Simulation summary

r2SCAN on HSE06 geometries run on hexagonal La2O3 in P-3m1, N–Zr complex (N_O–Zr_La), charge +3, spin 1/2, on the O site with 4 La at a mean 2.39 Å, about C1 symmetry, nucleus: O with 1 Zr at 2.17 Å and 3 La at 2.38 to 2.47 Å, 2.81 Å from the atom with the most spin finished: ¹⁷O nuclear quadrupole coupling e²Qq/h = 0.99 MHz, atomic spin population (Voronoi partitioning) = 0.024 electrons
HSE06 on r2SCAN geometries run on a-InGaZnO (In:Ga:Zn = 2:1:3), Ga atom (bonded to 4 O; 3.11 Å from the defect) at interstitial H (charge -1; as a hydroxyl; nearest metals Zn at 2.6 Å, Zn at 2.6 Å, In at 2.6 Å, In at 2.8 Å and In at 2.8 Å) (remark: such values missed their lab check; a learned potential made the glass; it may ionize in a larger cell; metals trap two of the electrons, and in HSE06 such forms are almost never as stable as charge +1; includes a lasting rearrangement of the glass; the sign means little, as η is near 1) finished: C_Q(⁷¹Ga) = 13.8 MHz
PBEsol (partly with r2SCAN force constants) + T-matrix and Boltzmann transport run on zinc-blende AlAs, Ni substituting for Al (Ni_Al), charge state 0, 3 unpaired spins (remark: the same calculation in r2SCAN missed its lab check; leaves out scattering by the defect's spin or reorientation) finished: κL at 300 K with 1 × 10¹⁷ defects/cm³ = 70.5 W m-1 K-1, lattice thermal conductivity κL (300 K, 1e18 defects/cm³) = 70.1 W m-1 K-1, lattice heat conductivity for 1 × 10¹⁹ defects per cubic centimeter at 300 K = 66.1 W m-1 K-1, κ_latt(300 K) at a defect concentration of 1×10²⁰ cm⁻³ = 46.6 W m-1 K-1, phonon heat conductivity for 1 × 10²¹ defects per cubic centimeter at 300 K = 20.0 W m-1 K-1
DFT-r2SCAN run on a-InGaZnO (In:Ga:Zn = 10:1:1), O atom (bonded to 2 In and 1 Zn; 3.56 Å from the defect) at an O vacancy (charge 0; the missing O was bonded to 3 In; nearest metals In at 2.1 Å, In at 2.2 Å, In at 2.8 Å, In at 3.6 Å and In at 3.6 Å) (remark: not checked against measurements; a learned potential made the glass; it may ionize in a larger cell; includes a lasting rearrangement of the glass; with the core hole its sign may differ) finished: O 1s binding energy shift in the initial-state approximation, relative to the O mean in the pristine film = -0.48 eV, O 1s BE shift (initial state only, same atom, defective minus pristine) = -0.35 eV
ωB97M-V/SMD//B3LYP-D4 run on the aqueous oxidation of the Ge-H bond of GeH(SiH3)2-H (a cluster model of SiGe) by H2SO5, 3 further explicit waters, etchant at 1 mol/L, its parts already together, one-step oxidation (remark: this method missed its lab check; B3LYP-D4 and ωB97M-V disagree, so the saddle may be misplaced; probably too high, as this functional overestimates saddles with a long O-O bond; ωB97M-V's barriers for Ge and SiGe are far above those from measured etch rates) finished: overall free-energy barrier ΔG‡ (25 °C, largest climb from the reactants or any earlier minimum) = 129.6 kJ/mol, log10 of the pseudo-first-order Eyring rate constant per bond in s⁻¹ at 25 °C and 1 mol/L preassociated etchant = -9.9
DFT-HSE06 run on wurtzite GaN in P63mc, Be–Ca complex (Be_Ga–Ca_Ga), charge -1, spin 1/2, about C1 symmetry, nucleus: Ga with 4 N at 1.94 to 1.96 Å, 3.25 Å from the atom with the most spin (remark: the isotropic part lacks core polarization) finished: principal value of A(⁶⁹Ga) closest to zero = -10.8 MHz, ⁶⁹Ga A-tensor eigenvalue of intermediate magnitude = -12.5 MHz, gallium-69 hyperfine parameter along the principal axis of strongest coupling = -13.2 MHz
DFT-r2SCAN run on a-In-Zn-O (cation ratio In:Zn = 5:1), O atom (bonded to 4 In; 2.53 Å from the defect) at an O vacancy holding two H (charge 0; as two H on metals; the missing O was bonded to 3 In; nearest metals In at 2.0 Å, In at 2.3 Å, In at 2.5 Å, Zn at 2.9 Å and In at 3.4 Å) (remark: such values missed their lab check; a learned potential made the glass) finished: ¹⁷O quadrupole coupling constant (C_Q) = -2.86 MHz, asymmetry ηQ of the quadrupole coupling tensor = 0.18
optB88-vdW//rev-vdW-DF2 run on reaction Hf(HN(CH3)2)(N(CH3)2)3(NH2)* → Hf(N(CH3)2)3(NH2)* + HN(CH3)2* on Hf/N-terminated HfN(100) (remark: the same calculation in rev-vdW-DF2 missed its lab check) finished: activation energy from the adsorbed reactant = 0.73 eV
r2SCAN on r2SCAN+rVV10 geometries run on clean (111) facet of bixbyite-structured In2O3, reacted HCl (split into Cl (on In) and H (on O)), adsorption density 0.56 nm⁻² (remark: other products may be lower) finished: adsorbate-induced vacuum level shift relative to the adsorbate-free surface = -0.04 eV
ωB97X-D3(BJ) run on gas-phase ligand exchange Rh(Me-amd)(CO)2 + GeH4 → RhH(CO)2 + GeH3N(C(CH3)(NCH3))(CH3), Me-amd: N,N'-dimethylacetamidinate finished: ΔS of reaction at 1 bar and 298 K = 47.8 J/(mol K), zero-point energy correction to the reaction enthalpy = -0.3 kJ/mol
r2SCAN+rVV10 run on isolated Ta adatom at a close-packed step edge of Al(100) (remark: this method missed its lab check on metal adatoms; probably depends on the cell's size; one such structure, met by chance) finished: free-atom-referenced adsorption energy once the atom has entered or restructured the surface = -7.409 eV
LAK on r2SCAN geometries run on bulk InAs (F-43m) in which 3.12% of the arsenic sites are occupied by chlorine (impurity density 5.6×10²⁰ cm⁻³), periodic array of neutral dopants, at the undoped r2SCAN+rVV10 lattice, site symmetry mm2, no spin-orbit coupling (remark: not checked against measurements; the host is distorted throughout the cell) finished: v_doped/v_undoped (conduction band velocity, supercell folding corrected, at the filling level for one electron per dopant) = 0.80, retained spectral weight (unfolded conduction band, at the level for 1 electron/dopant) = 71 %, Cl contribution to the conduction band at the energy reached by filling it with one electron per dopant = 0.5 %, contribution of the replaced host atom to the conduction band before doping, at the Fermi level for one electron per dopant = 1.1 %
r2SCAN on HSE06 geometries run on w-AlN, S–Zr complex (S_N–Zr_Al), charge 0, spin 1, about C3v symmetry, nucleus: Zr with 4 N at 2.12 to 2.46 Å and 1 S at 2.43 Å, part of the defect and with the most spin (remark: hardly checked against measurements for such a metal; the orbital term is left out, and may be large; the isotropic part lacks core polarization; in a test radical the isotropic part was over 25% off the all-electron value) finished: ⁹¹Zr dipolar hyperfine term T (A∥ = a_iso + 2T) = -6.97 MHz
DFT-PBEsol run on otherwise H-covered Si0.5Ge0.5(001)-2×1, band of the antisymmetric Ge-H stretch of GeH3 bonded to Si (4 modes per cell) at the reacting site after the step Ge2H6(g) → GeH3* + GeH3* (at the two atoms of one dimer (bare Si and bare Si)), 2.5 nm² cell (remark: not checked against measurements; the product may have lower forms; rough, from few k-points) finished: per-cell infrared absorption intensity summed over x and y in the surface plane = 550 km/mol
TASK on r2SCAN+rVV10 geometries run on 2H-MoTe2 (space group P63/mmc) with Nb replacing 2% of the Mo atoms (2.6×10²⁰ cm⁻³), bulk layered structure, periodically repeated neutral impurities, r2SCAN+rVV10 lattice of the pure host, spin-orbit coupling not included (remark: not checked against measurements) finished: ratio of free-hole concentration to dopant concentration = 1
PW6B95-D3(BJ)//ωB97X-D3(BJ) run on gas-phase ligand exchange MoH2(EtCp)2 + SiH3N(CH3)2 → MoH(N(CH3)2)(EtCp)2 + SiH4 (remark: not checked against measurements; part of the path wasn't followed, so the barrier may be higher) finished: enthalpy of activation at 298 K (singlet pathway, from separated reactants) = 198.5 kJ/mol
DFT-r2SCAN run on excess bromine atom in a-Ta2N, in one cell, at the highest saddle of the easiest endless path, with nearby atoms Ta 2.53, Ta 2.59, Ta 2.61, Ta 2.64, Ta 2.72, Ta 2.78, Ta 2.84 Å away (remark: a learned potential made the glass) finished: Bader charge on Br = -1.05 e, rough estimate of the partial volume of bromine = 15.4 Å^3, max. displacement u_max of the host atoms (reached by Ta) = 1.28 Å
RPBE//rev-vdW-DF2 run on reaction SiI* + H* → HI* + Si* on Si-terminated TaSi2(10-12) precovered with 7.9 Si per nm², surface cell area 1.53 nm² finished: ETS − E(separately adsorbed products) = 0.19 eV
DFT-HSE06 run on ZB GaAs, Si–Si complex (Si_As–Si_As), charge -1, spin 1/2, about C2v symmetry, nucleus: Ga with 2 Si at 2.43 to 2.44 Å and 2 As at 2.46 Å, 2.43 Å from the atom with the most spin (remark: probably depends on the cell's size; the isotropic part lacks core polarization) finished: principal value of A(⁶⁹Ga) closest to zero = -49.4 MHz, ⁶⁹Ga A-tensor eigenvalue of intermediate magnitude = -160 MHz, gallium-69 hyperfine parameter along the principal axis of strongest coupling = -161 MHz
DFT-r2SCAN run on HfZrO4 in Pc, Sr on Hf's site next to Ta on Hf's site, polar orthorhombic phase, Hf and Zr in alternate (001) planes, charge -1, atom: Ta with 7 O at 1.86 to 2.25 Å, part of the defect finished: Ta Bader charge q (ground state) = 2.91 e
r2SCAN+rVV10 run on Si30B8O72 model of borosilicate glass with four B for every 15 Si, one triplet O2 molecule, at one cell's bottleneck, in a ring of 7 Si, 3 B and 10 O atoms, centred 2.49 Å from the nearest atom of the undisturbed glass, closest contact O to O 2.65 Å, at the transition state (remark: the glass is a bond-switching model; the search can miss sites where the gas takes an electron or reacts) finished: largest harmonic wavenumber of the guest species with the host immobilized = 1620 cm-1, 2nd highest guest harmonic frequency in the frozen-host approximation = 230 cm-1, harmonic wavenumber ν̃ of the 3rd highest guest mode in a rigid glass matrix = 180 cm-1, 4th highest harmonic frequency from the guest-only partial Hessian = 100 cm-1, 5th highest harmonic frequency from the guest-only partial Hessian = 80 cm-1
r2SCAN + T-matrix and Boltzmann transport run on zinc-blende ZnTe, C substituting for Zn (C_Zn), charge q = 0, n_def = 1×10²⁰ cm⁻³ (remark: this method missed its lab check) finished: lattice thermal conductivity κL at 200 K = 13.8 W m-1 K-1, lattice thermal conductivity κL at 400 K = 8.18 W m-1 K-1, lattice thermal conductivity κL at 600 K = 5.67 W m-1 K-1
rev-vdW-DF2 run on CCF2 adsorbate on Rh(100) finished: Bader charge on the adsorbate (net) = -0.55 e, adsorption-induced work function shift Δφ for a surface area of 1.16 nm² per adsorbate = 0.20 eV, wavenumber of the stiffest harmonic adsorbate mode = 1274 cm-1
HSE06 ΔSCF on HSE06+D3(BJ) geometries run on a-HfO2/1L-MoS2 heterostructure, Hf atom (bonded to 6 O at 1.92 to 2.39 Å; 2.5 Å from the defect's centre; 6.1 Å into the amorphous HfO2 from the interface) at an O vacancy (charge +2; 4.2 Å into the amorphous HfO2 from the interface) in a stack (remark: atoms' shifts narrowly missed their lab check; one small model of the interface; the frozen core made Hf's shifts 21% too large in test molecules) finished: Hf 4f core-level shift relative to the same atom in the defect-free structure = 0.78 eV